Tetrakis(dimethylamido)hafnium adsorbed on a full inhibitor layer of benzotriazole (bound by benzotriazole + OH* → C6H4N3* + H2O; 2.1 per nm²), less one molecule per cell, on amorphous SiO2 with 4.1 OH/nm² (cell footprint 1.45 nm², gas pressure set to 10 Pa) was studied in transition-state theory on ωB97M-V//r2SCAN+rVV10 (remark: not checked against measurements; one patch of a glass that a learned potential made; the reference layer relaxed to a lower form; the slab has a lower form; with estimated vibrations), where its log10 of the equilibrium fractional coverage by the intact molecule, ignoring reactions (250 °C) equals -6.8.